Simulation summary

PtAl (P2<sub>1</sub>3, cubic), free-standing (100) nanofilm (thickness 0.73 nm), film of 6 atomic layers, two mixed Al/Pt surfaces cut 0.92 Å above the underlying Al/Pt layer, top surface covered with an ordered fluorine adlayer of 4.2 atoms nm⁻² | RPBE on rescaled r²SCAN geometries (remark: not checked against measurements) | adsorption energy per F atom (against ½ F2, negative if bound, without zero-point energy) -3.76 eV